[r2SCAN+U] La7Ni8InO16(O2)8 (space group P1): formation energy from the elements = -1.78 eV/atom
[DFT-r2SCAN] Hf4Y2Ca2N7 (space group P-3m1): formation energy from the elements = -1.66 eV/atom
[r2SCAN+rVV10] RbLa4InTe4 (space group C2/m): formation energy from the elements = -1.55 eV/atom
[r2SCAN+rVV10] Ti9GeAs8 (space group P-6m2): formation energy from the elements = -1.01 eV/atom
[r2SCAN+U] GaAs3O9 (space group C2/c): formation energy from the elements = -1.47 eV/atom
[r2SCAN+rVV10] W8Sn2Se13S16 (space group P-1): formation energy from the elements = -0.59 eV/atom
[r2SCAN+rVV10] In2P2O7 (space group P21/c): formation energy from the elements = -2.16 eV/atom
[DFT-r2SCAN] Hf3ZnN2 (space group P6_3/mmc): formation energy from the elements = -1.32 eV/atom
[r2SCAN+U] Li3VO4 (space group I-43m): formation energy from the elements = -2.43 eV/atom
[DFT-r2SCAN] Re2Ca2O7 (space group Cmc2_1): formation energy from the elements = -2.33 eV/atom
[r2SCAN+rVV10] beta-magnesium arsenide (space group P-3m1), spin-restricted: formation energy from the elements = -0.76 eV/atom; vs measured: Mg3As2 (phase not stated): formation enthalpy = -440 kJ/mol, or -0.91 eV/atom (298 K, Knudsen effusion mass spectrometry)
[DFT-r2SCAN] Ga5Fe28Te8 (space group P4/m): formation energy from the elements = 0.00 eV/atom